{"compound": "tetragonal Pt3W", "space_group": "#123", "method": "BEEF-vdW", "density of states within about 0.2 eV of the Fermi energy [states/eV per atom]": 0.786, "mean Fermi speed [10⁵ m/s]": 5.064}
{"compound": "hexagonal AlNb4GeC2", "space_group": "#187", "method": "mBEEF", "atomic volume [Å^3/atom]": 14.2}
{"compound": "tetragonal Ni4MnGe6", "space_group": "#121", "method": "vdW-DF-cx", "calculated band-gap energy [eV]": 0.00}
{"compound": "tetragonal Co2CeBaO6", "space_group": "#123", "system": "P = 6 GPa", "method": "r²SCAN", "maximum atom-resolved spin moment [μ_B]": 0.000}
{"compound": "WO3", "space_group": "P-421m", "system": "-2.4% uniaxial strain along [001], other dimensions held", "method": "GGA-PBEsol", "strain energy [meV per atom]": 6.950, "axial stress under uniaxial loading (tensile positive) [GPa]": -6.447}
{"compound": "cubic TlSc3", "space_group": "#221", "method": "vdW-DF-cx", "bulk modulus K [GPa]": 67}
{"compound": "monoclinic Ga4In3SbAs6", "space_group": "#8", "method": "r²SCAN", "atomic volume [Å^3/atom]": 26.0}
{"compound": "tetragonal Ag4RhSc5", "space_group": "#123", "system": "same cell size and shape as Sc5RhZn4", "method": "TM", "density of states within about 0.2 eV of the Fermi energy [states/eV per atom]": 0.793}
{"compound": "W3MoO12", "space_group": "I4mm", "method": "PBE0", "calculated minimum vertical band gap [eV]": 2.176}
{"compound": "orthorhombic SnY4PTe2", "space_group": "#74", "system": "C2/m ordered phase, 62% dissimilar pairs", "method": "r²SCAN", "density of states within about 0.4 eV of the Fermi energy [states/eV per atom]": 0.262, "E_rel (reference: P2/m ordering, 46% unlike pairs) [meV per atom]": 74.37}
{"compound": "tetragonal Cu3Zn4", "space_group": "#139", "method": "GGA-PBEsol", "ρ [g cm⁻³]": 8.529, "average nearest-neighbor distance [Å]": 2.510, "a-axis lattice constant [Å]": 2.992, "c-axis length [Å]": 19.66, "average first-shell bond length around the Zn site [Å]": 2.689}
{"compound": "TiMn2S6", "space_group": "C2/m", "system": "at 2 GPa", "method": "rev-vdW-DF2", "magnetic moment [μB per atom]": 0.59}